Calculated properties

Formula & Space group & System & Method & Result & measured \\
\hline
erbium dititanate pyrochlore & - & - & r2SCAN & shear modulus 114 GPa; Young's modulus 290 GPa & - \\
Zr3NbCo8 & R3m, rhombohedral & (02-21) surface plane & r2SCAN & surface energy 2.45 J/m2 & - \\
zinc-blende ZnSe & F-43m, cubic & - & r2SCAN+rVV10 & density 5.34 g/cm³; energy above competing phases -494 meV/atom; cohesive energy 3.02 eV/atom & density = 5.27 g/cm³ (Irtran 4), cohesive energy = 2.58 eV per atom (heats of formation) \\
BiNiSe & P2_13, cubic & - & r2SCAN+rVV10 & density 9.69 g/cm³; energy above competing phases -1 meV/atom; cohesive energy 3.64 eV/atom; states at Fermi level 0.46 per eV per atom & - \\
Fe2Si & P-3m1 & - & r2SCAN & bulk modulus 242 GPa & - \\
EuGe2-type CaSi2 & P-3m1 & - & r2SCAN & phonon-limited resistivity at 300 K along the best direction in r2SCAN, with any correction for spin-orbit coupling 20.43 μΩ cm & - \\
Sc3AgS & Pnma, orthorhombic & (201) surface plane & r2SCAN & surface energy 1.34 J/m2 & - \\
Na13Cd2 & P-1 & (1-10) surface & r2SCAN+rVV10 & surface energy 0.32 J/m2 & - \\